Simulation summary

Formula & Case & Functional & Remark & QTAIM charge of K at the saddle point of the hop with the smallest migration barrier [e] & Volume assigned to potassium by Bader partitioning at the transition state of the lowest-activation-energy hop [Å³] & Atomic magnetic moment of K at the saddle of the minimum-barrier hop [μB] & Nearest-neighbor distance of K at the saddle point of the lowest-barrier hop [Å] \\
\hline
amorphous Ta$_{75}$Si$_{25}$ with one added K atom & relaxed from the largest voids, mean over sites & r²SCAN & a learned potential made the glass & 0.41 & 13.7 & 0 & 2.55 \\